First-principles data

r2SCAN+rVV10 predicts that the Re(0001)/TaN-terminated ε-TaN-structured TaN(11−21) interface has a work of separation of 3.78 J/m², a work of adhesion (at most twice the metal's surface energy) of 3.78 J/m², a contact angle of 80 degrees and a spacing of 2.05 Å.
r2SCAN+rVV10 predicts that monoclinic AlNbO4(001) with a cubic AlP(100) overlayer has a work of separation of 0.88 J/m², a shortest distance across of 1.83 Å and an interface dipole of 1.85 eV.
r2SCAN+rVV10 gives cubic FeS2(100) with a hexagonal Zr(0001) overlayer (remark: this method failed a lab check: work of separation) a work of separation of 3.45 J/m².
r2SCAN+rVV10 predicts that tetragonal BaTiO3(110) with a cubic Ta(110) overlayer (remark: this method failed a lab check: work of separation) has a work of separation of 2.24 J/m².